Computed values

Calculations on the (11-20) Mg2 Rh1 Si1 surface (P63/mmc, hexagonal) (10.4 Å film) with rev-vdW-DF2 (remark: doubtful: it includes the strain energy of another functional's geometry) yield a surface formation energy of 1.40 J m⁻². With DFT-r2SCAN, we obtain for the (100) La1 Ni2 P1 Sn1 surface (P4/nmm, tetragonal) (6.4 Å film) a surface formation energy of 1.13 J m⁻². Calculations on the (010) Cd1 Mg1 S1 Se1 surface (Cm, monoclinic) (6.3 Å film) with DFT-HSE06 yield a conduction band minimum below the vacuum level of 3.32 eV. With DFT-r2SCAN, we obtain for the (110) Li1 S2 Y1 surface (I41/amd, tetragonal) (9.5 Å film) a conduction band minimum below the vacuum level of 2.88 eV.